Computed values

Ni₂LuB₂ in C2/c, no. 15; r2SCAN meta-GGA; ωp: 3.49 eV; rms band velocity at the Fermi level: 3.41 ×10⁵ m/s; resistivity–mean free path product (ρλ): 15.4 ×10⁻¹⁶ Ω m²; lowest plasma frequency ωp: 2.63 eV; max. plasma freq.: 4.11 eV; ρλ along the most favorable axis: 12.0 ×10⁻¹⁶ Ω m²
Rb2Rh3S4 in Fmmm; r2SCAN meta-GGA; elastic modulus c44: 5.8 GPa; elastic modulus c55: 9.9 GPa; elastic modulus c66: 24.7 GPa
PtZr₃P in Cmcm, no. 63; r2SCAN meta-GGA; Zr 4d projected DOS at the Fermi level (states/eV per Zr atom): 0.58; Pt 5d projected DOS at the Fermi level (states/eV per Pt atom): 0.19; P 3p projected DOS at the Fermi level (states/eV per P atom): 0.075
Rb₂TeOF₄ in Cmcm, no. 63; r2SCAN meta-GGA; electron effective mass along a: 1.6 m₀; electron m* (∥ b): 2.1 m₀; me*[001]: 2.4 m₀